DFT results

Task: estimate the PBE+D3(BJ) result for an atomically thin sheet of CdGeCl6 (space group #146) (1L).
Answer: calculated smallest direct gap 2.622 eV

Task: estimate the DFT (LDA) result for a sheet of FeI2 (space group P-3m1) (4 layers).
Answer: cleavage energy 0.22 J/m²

Task: estimate the DFT-PBEsol result for Be5Cd (space group R32).
Answer: volume 10.2 Å³ per atom

Task: estimate the DFT-PBE result for a (11-20) slab of LaAgO2 (space group #166) (3.8 Å thin film).
Answer: calculated smallest direct gap 2.919 eV

Q: What does DFT-PBEsol give for the (100) surface of HfZrC2 (space group P4/nmm) (4.9 Å film)?
A: The surface energy is 3.80 J/m².

Q: What does DFT (r2SCAN) give for Ge substituting for As in In2AlP2As (space group P3m1) (1 in 4) (remark: doubtful: the moment doesn't fit the electron count, so bands are partly filled on this k-mesh)?
A: The net spin moment of the cell is 0.556 μB and the largest spin moment on one atom is 0.106 μB.

Task: estimate the DFT (r2SCAN) result for the neutral Na self-interstitial in KNa4Cl5 (space group #12) (relative to the pure elements, supercell of 30 atoms).
Answer: formation energy 2.84 eV

Task: estimate the DFT (LDA) result for a sheet of alpha-SnO (space group P4/nmm) (4 layers).
Answer: ionization energy 4.49 eV
As measured, SnO (P4/nmm) has an ionisation energy of 4.65 eV (film, p-type, measured in air, photoelectron spectroscopy in air).

Q: What does DFT-PBE give for a (11-20) slab of Al3B2P2As3 (space group #160) (3.7 Å thin film)?
A: The mean distance to the nearest neighbour is 2.116 Å, the distance between the film's outermost nuclei is 2.667 Å and the shortest distance between two atoms is 1.922 Å.

Q: What does DFT (LDA) give for a (11-20) slab of InGaAsSb (space group #160) (8.5 Å thin film)?
A: The calculated smallest direct gap is 0.807 eV.

Q: What does MACE-MPA-0 (machine-learned potential) give for PbSnSTe (space group #160)?
A: The volume is 30.6 Å³ per atom.

Task: estimate the DFT-PBE result for a (010) slab of TaW2CN2 (space group #38) (17.6 Å thin film).
Answer: work function 4.60 eV